Calculated properties

- Co2Ni3PtSn6 (space group Pm): DFT (r2SCAN) mean distance from the Sn site to its first shell of neighbours 2.825 Å
- Sn2VS4Te2 (space group #8): rev-vdW-DF2 mean distance from the Sn site to its first shell of neighbours 2.723 Å